Relaxed structures from a DFT study of these cases, among others:
- a bilayer of PtSSe (Se-Pt-S from the bottom) on SnS2 in AbC AbC stacking; sites lettered from the bottom, anions in capitals, strained to a common lattice
- a bilayer of PtSSe (Se-Pt-S from the bottom) on SnS2 in AbC BcA stacking; sites lettered from the bottom, anions in capitals, strained to a common lattice
- a bilayer of PtSSe (Se-Pt-S from the bottom) on SnS2 midway between AbC AbC and AbC BcA stacking; sites lettered from the bottom, anions in capitals, strained to a common lattice
- a bilayer of PtSSe (Se-Pt-S from the bottom) on SnS2 in AbC CaB stacking; sites lettered from the bottom, anions in capitals, strained to a common lattice
- a bilayer of PtSSe (Se-Pt-S from the bottom) on SnS2 sliding from AbC AbC to AbC BcA stacking; sites lettered from the bottom, anions in capitals, strained to a common lattice
- a bilayer of PtSSe (Se-Pt-S from the bottom) on SnS2 with its upper layer shifted 1/6 of the cell's long diagonal from AbC CaB stacking; sites lettered from the bottom, anions in capitals, strained to a common lattice
- a bilayer of PtSSe (Se-Pt-S from the bottom) on SnS2 with its upper layer shifted 5/12 of the cell's long diagonal from AbC CaB stacking; sites lettered from the bottom, anions in capitals, strained to a common lattice
- a bilayer of PtSSe (Se-Pt-S from the bottom) on SnS2 with its upper layer shifted 7/12 of the cell's long diagonal from AbC CaB stacking; sites lettered from the bottom, anions in capitals, strained to a common lattice

They can include metastable forms, forms that only their symmetry keeps from distorting, and reference structures, such as a clean host or a free molecule. Many lattices were held, and may come from another functional.

A free-standing sheet (1 Pt, 3 S, 1 Se and 1 Sn atoms), relaxed in r2SCAN+rVV10:
6
Lattice="3.1435 -1.8149 0 3.1435 1.8149 0 0 0 23" pbc="T T F"
S 0 0 6.84
Sn 2.096 0 8.316
S 4.191 0 9.794
Se 4.191 0 13.607
Pt 0 0 14.946
S 2.096 0 16.16

A free-standing sheet (1 Pt, 3 S, 1 Se and 1 Sn atoms), relaxed in r2SCAN+rVV10 with the layers' lateral shift held:
6
Lattice="3.1435 -1.8149 0 3.1435 1.8149 0 0 0 23" pbc="T T F"
S 0.006 0 6.982
Sn 2.098 0 8.459
S 4.183 0 9.937
Se 5.242 0 13.465
Pt 1.046 0 14.802
S 3.142 0 16.017

A free-standing sheet (1 Pt, 3 S, 1 Se and 1 Sn atoms), relaxed in r2SCAN+rVV10:
6
Lattice="3.1435 -1.8149 0 3.1435 1.8149 0 0 0 23" pbc="T T F"
S 0 0 7.201
Sn 2.096 0 8.678
S 4.191 0 10.157
Se 0 0 13.247
Pt 2.096 0 14.58
S 4.191 0 15.798

A free-standing sheet (1 Pt, 3 S, 1 Se and 1 Sn atoms), relaxed in r2SCAN+rVV10 with the layers' lateral shift held:
6
Lattice="3.1435 -1.8149 0 3.1435 1.8149 0 0 0 23" pbc="T T F"
S 6.283 0 7.162
Sn 2.093 0 8.639
S 4.198 0 10.118
Se 0.523 0 13.286
Pt 2.621 0 14.621
S 4.715 0 15.837

A free-standing sheet (1 Pt, 3 S, 1 Se and 1 Sn atoms), relaxed in r2SCAN+rVV10 with the layers' lateral shift held:
6
Lattice="3.1435 -1.8149 0 3.1435 1.8149 0 0 0 23" pbc="T T F"
S 6.285 0 7.135
Sn 2.095 0 8.611
S 4.194 0 10.09
Se 1.048 0 13.313
Pt 3.145 0 14.648
S 5.238 0 15.864

A free-standing sheet (1 Pt, 3 S, 1 Se and 1 Sn atoms), relaxed in r2SCAN+rVV10 with the layers' lateral shift held:
6
Lattice="3.1435 -1.8149 0 3.1435 1.8149 0 0 0 23" pbc="T T F"
S 0.001 0 7.166
Sn 2.096 0 8.642
S 4.19 0 10.121
Se 1.573 0 13.282
Pt 3.668 0 14.618
S 5.762 0 15.833

A free-standing sheet (1 Pt, 3 S, 1 Se and 1 Sn atoms), relaxed in r2SCAN+rVV10:
6
Lattice="3.1435 -1.8149 0 3.1435 1.8149 0 0 0 23" pbc="T T F"
S 0 0 7.202
Sn 2.096 0 8.677
S 4.191 0 10.157
Se 2.096 0 13.247
Pt 4.191 0 14.582
S 0 0 15.797

A free-standing sheet (1 Pt, 3 S, 1 Se and 1 Sn atoms), relaxed in r2SCAN+rVV10 with the layers' lateral shift held:
6
Lattice="3.1435 -1.8149 0 3.1435 1.8149 0 0 0 23" pbc="T T F"
S 6.282 0 6.988
Sn 2.093 0 8.464
S 4.199 0 9.943
Se 3.141 0 13.459
Pt 5.24 0 14.797
S 1.05 0 16.011

A free-standing sheet (1 Pt, 3 S, 1 Se and 1 Sn atoms), relaxed in rev-vdW-DF2:
6
Lattice="3.1618 -1.8255 0 3.1618 1.8255 0 0 0 23" pbc="T T F"
S 0 0 6.865
Sn 2.108 0 8.36
S 4.216 0 9.859
Se 4.216 0 13.574
Pt 0 0 14.92
S 2.108 0 16.134

A free-standing sheet (1 Pt, 3 S, 1 Se and 1 Sn atoms), relaxed in rev-vdW-DF2 with the layers' lateral shift held:
6
Lattice="3.1618 -1.8255 0 3.1618 1.8255 0 0 0 23" pbc="T T F"
S 0.008 0 7.015
Sn 2.112 0 8.511
S 4.204 0 10.011
Se 5.273 0 13.424
Pt 1.052 0 14.768
S 3.161 0 15.983

A free-standing sheet (1 Pt, 3 S, 1 Se and 1 Sn atoms), relaxed in rev-vdW-DF2:
6
Lattice="3.1618 -1.8255 0 3.1618 1.8255 0 0 0 23" pbc="T T F"
S 0 0 7.275
Sn 2.108 0 8.771
S 4.216 0 10.274
Se 0 0 13.166
Pt 2.108 0 14.503
S 4.216 0 15.722

A free-standing sheet (1 Pt, 3 S, 1 Se and 1 Sn atoms), relaxed in rev-vdW-DF2 with the layers' lateral shift held:
6
Lattice="3.1618 -1.8255 0 3.1618 1.8255 0 0 0 23" pbc="T T F"
S 6.317 0 7.225
Sn 2.105 0 8.721
S 4.226 0 10.223
Se 0.526 0 13.216
Pt 2.636 0 14.555
S 4.742 0 15.773

A free-standing sheet (1 Pt, 3 S, 1 Se and 1 Sn atoms), relaxed in rev-vdW-DF2 with the layers' lateral shift held:
6
Lattice="3.1618 -1.8255 0 3.1618 1.8255 0 0 0 23" pbc="T T F"
S 6.32 0 7.183
Sn 2.106 0 8.678
S 4.221 0 10.18
Se 1.054 0 13.257
Pt 3.163 0 14.599
S 5.268 0 15.815

A free-standing sheet (1 Pt, 3 S, 1 Se and 1 Sn atoms), relaxed in rev-vdW-DF2 with the layers' lateral shift held:
6
Lattice="3.1618 -1.8255 0 3.1618 1.8255 0 0 0 23" pbc="T T F"
S 0.001 0 7.21
Sn 2.108 0 8.704
S 4.214 0 10.207
Se 1.583 0 13.23
Pt 3.689 0 14.573
S 5.795 0 15.788

A free-standing sheet (1 Pt, 3 S, 1 Se and 1 Sn atoms), relaxed in rev-vdW-DF2:
6
Lattice="3.1618 -1.8255 0 3.1618 1.8255 0 0 0 23" pbc="T T F"
S 0 0 7.245
Sn 2.108 0 8.739
S 4.216 0 10.242
Se 2.108 0 13.195
Pt 4.216 0 14.538
S 0 0 15.753

A free-standing sheet (1 Pt, 3 S, 1 Se and 1 Sn atoms), relaxed in rev-vdW-DF2 with the layers' lateral shift held:
6
Lattice="3.1618 -1.8255 0 3.1618 1.8255 0 0 0 23" pbc="T T F"
S 6.317 0 7.017
Sn 2.105 0 8.512
S 4.225 0 10.012
Se 3.159 0 13.422
Pt 5.271 0 14.767
S 1.056 0 15.981

A free-standing sheet (1 Pt, 3 S, 1 Se and 1 Sn atoms), relaxed in optB86b-vdW:
6
Lattice="3.1578 -1.8231 0 3.1578 1.8231 0 0 0 23" pbc="T T F"
S 0 0 6.865
Sn 2.105 0 8.361
S 4.21 0 9.86
Se 4.21 0 13.57
Pt 0 0 14.918
S 2.105 0 16.133

A free-standing sheet (1 Pt, 3 S, 1 Se and 1 Sn atoms), relaxed in optB86b-vdW with the layers' lateral shift held:
6
Lattice="3.1578 -1.8231 0 3.1578 1.8231 0 0 0 23" pbc="T T F"
S 0.008 0 7.012
Sn 2.109 0 8.508
S 4.199 0 10.008
Se 5.266 0 13.423
Pt 1.051 0 14.77
S 3.156 0 15.986

A free-standing sheet (1 Pt, 3 S, 1 Se and 1 Sn atoms), relaxed in optB86b-vdW:
6
Lattice="3.1578 -1.8231 0 3.1578 1.8231 0 0 0 23" pbc="T T F"
S 0 0 7.265
Sn 2.105 0 8.761
S 4.21 0 10.263
Se 0 0 13.173
Pt 2.105 0 14.512
S 4.21 0 15.733

A free-standing sheet (1 Pt, 3 S, 1 Se and 1 Sn atoms), relaxed in optB86b-vdW with the layers' lateral shift held:
6
Lattice="3.1578 -1.8231 0 3.1578 1.8231 0 0 0 23" pbc="T T F"
S 6.309 0 7.216
Sn 2.102 0 8.712
S 4.22 0 10.214
Se 0.525 0 13.221
Pt 2.633 0 14.562
S 4.736 0 15.782

A free-standing sheet (1 Pt, 3 S, 1 Se and 1 Sn atoms), relaxed in optB86b-vdW with the layers' lateral shift held:
6
Lattice="3.1578 -1.8231 0 3.1578 1.8231 0 0 0 23" pbc="T T F"
S 6.312 0 7.177
Sn 2.104 0 8.672
S 4.215 0 10.174
Se 1.053 0 13.26
Pt 3.159 0 14.604
S 5.261 0 15.821

A free-standing sheet (1 Pt, 3 S, 1 Se and 1 Sn atoms), relaxed in optB86b-vdW with the layers' lateral shift held:
6
Lattice="3.1578 -1.8231 0 3.1578 1.8231 0 0 0 23" pbc="T T F"
S 0.001 0 7.203
Sn 2.106 0 8.698
S 4.209 0 10.2
Se 1.581 0 13.233
Pt 3.684 0 14.578
S 5.787 0 15.795

A free-standing sheet (1 Pt, 3 S, 1 Se and 1 Sn atoms), relaxed in optB86b-vdW:
6
Lattice="3.1578 -1.8231 0 3.1578 1.8231 0 0 0 23" pbc="T T F"
S 0 0 7.239
Sn 2.105 0 8.733
S 4.21 0 10.236
Se 2.105 0 13.198
Pt 4.21 0 14.542
S 0 0 15.759

A free-standing sheet (1 Pt, 3 S, 1 Se and 1 Sn atoms), relaxed in optB86b-vdW with the layers' lateral shift held:
6
Lattice="3.1578 -1.8231 0 3.1578 1.8231 0 0 0 23" pbc="T T F"
S 6.309 0 7.014
Sn 2.102 0 8.509
S 4.22 0 10.009
Se 3.154 0 13.421
Pt 5.264 0 14.768
S 1.055 0 15.985

A free-standing sheet (1 Pt, 3 S, 1 Se and 1 Sn atoms), relaxed in LDA:
6
Lattice="3.1241 -1.8037 0 3.1241 1.8037 0 0 0 23" pbc="T T F"
S 0 0 6.937
Sn 2.083 0 8.412
S 4.165 0 9.891
Se 4.165 0 13.558
Pt 0 0 14.878
S 2.083 0 16.062

A free-standing sheet (1 Pt, 3 S, 1 Se and 1 Sn atoms), relaxed in LDA with the layers' lateral shift held:
6
Lattice="3.1241 -1.8037 0 3.1241 1.8037 0 0 0 23" pbc="T T F"
S 0.007 0 7.098
Sn 2.086 0 8.573
S 4.156 0 10.054
Se 5.209 0 13.397
Pt 1.04 0 14.716
S 3.124 0 15.901

A free-standing sheet (1 Pt, 3 S, 1 Se and 1 Sn atoms), relaxed in LDA:
6
Lattice="3.1241 -1.8037 0 3.1241 1.8037 0 0 0 23" pbc="T T F"
S 0 0 7.426
Sn 2.083 0 8.902
S 4.165 0 10.389
Se 0 0 13.069
Pt 2.083 0 14.381
S 4.165 0 15.571

A free-standing sheet (1 Pt, 3 S, 1 Se and 1 Sn atoms), relaxed in LDA with the layers' lateral shift held:
6
Lattice="3.1241 -1.8037 0 3.1241 1.8037 0 0 0 23" pbc="T T F"
S 6.24 0 7.354
Sn 2.079 0 8.829
S 4.178 0 10.315
Se 0.52 0 13.141
Pt 2.605 0 14.455
S 4.685 0 15.644

A free-standing sheet (1 Pt, 3 S, 1 Se and 1 Sn atoms), relaxed in LDA with the layers' lateral shift held:
6
Lattice="3.1241 -1.8037 0 3.1241 1.8037 0 0 0 23" pbc="T T F"
S 6.244 0 7.301
Sn 2.081 0 8.776
S 4.171 0 10.261
Se 1.042 0 13.194
Pt 3.125 0 14.511
S 5.205 0 15.697

A free-standing sheet (1 Pt, 3 S, 1 Se and 1 Sn atoms), relaxed in LDA with the layers' lateral shift held:
6
Lattice="3.1241 -1.8037 0 3.1241 1.8037 0 0 0 23" pbc="T T F"
S 0.001 0 7.332
Sn 2.083 0 8.806
S 4.164 0 10.292
Se 1.564 0 13.162
Pt 3.645 0 14.481
S 5.725 0 15.666

A free-standing sheet (1 Pt, 3 S, 1 Se and 1 Sn atoms), relaxed in LDA:
6
Lattice="3.1241 -1.8037 0 3.1241 1.8037 0 0 0 23" pbc="T T F"
S 0 0 7.367
Sn 2.083 0 8.84
S 4.165 0 10.328
Se 2.083 0 13.127
Pt 4.165 0 14.446
S 0 0 15.63

A free-standing sheet (1 Pt, 3 S, 1 Se and 1 Sn atoms), relaxed in LDA with the layers' lateral shift held:
6
Lattice="3.1241 -1.8037 0 3.1241 1.8037 0 0 0 23" pbc="T T F"
S 6.243 0 7.104
Sn 2.08 0 8.579
S 4.174 0 10.06
Se 3.122 0 13.39
Pt 5.208 0 14.71
S 1.043 0 15.894

A free-standing sheet (1 Pt, 3 S, 1 Se and 1 Sn atoms), relaxed in r2SCAN+rVV10 with the layers' lateral shift held:
6
Lattice="3.1435 -1.8149 0 3.1435 1.8149 0 0 0 23" pbc="T T F"
S 3.142 1.809 7.067
Sn 2.095 -0.003 8.544
S 4.193 0.009 10.022
Se 1.048 0.451 13.381
Pt 3.144 0.455 14.718
S 5.239 0.455 15.933
